DFT results

crystal	space group	theory	result
Fe₃ZnCs₂F₁₂	#12	r²SCAN+U	average Bader volume of Cs 38.4 Å^3; average Bader volume of Zn 8.4 Å^3; average Bader volume of Fe 8.0 Å^3; average Bader volume of F 14.8 Å^3
Ca3Au4Sn2	C2/m	r2SCAN	density of states at the Fermi level 0.39 per eV per atom
Pd₉FeNb₂	#123	r2SCAN	density of states at the Fermi level 0.30 per eV per atom
In₆Y₂La	#191	r2SCAN	theoretical band gap 0.00 eV
NaB12CP	Ima2	r2SCAN	VB1–VB2 splitting 0.43 eV
Fe₂Rb₂I₇	#8	r²SCAN+U+rVV10	average partial charge on rubidium by Bader partitioning 0.85 e; average partial charge on iron by Bader partitioning 1.06 e; average partial charge on iodine by Bader partitioning -0.55 e
Sn₄PtRh₃Ca₂	#115	r2SCAN	electric field gradient (EFG) Vzz at calcium nuclei 1.14 ×10²¹ V/m²; EFG asymmetry (Ca) 0.09; magnitude of e²qQ/h at the Ca site 1.13 MHz; highest ν_NQR(Ca) 0.241 MHz
Sn₃Pt₄MnSr₂	#115	r2SCAN	ωp 3.17 eV; root mean square (RMS) electron velocity on the Fermi surface 4.48 ×10⁵ m/s; bulk resistivity × electron mean free path 23.8 ×10⁻¹⁶ Ω m²; lowest plasma frequency ωp 1.37 eV; maximum Drude plasma frequency 3.76 eV; product of resistivity and electron mean free path along the most favourable axis 17.4 ×10⁻¹⁶ Ω m²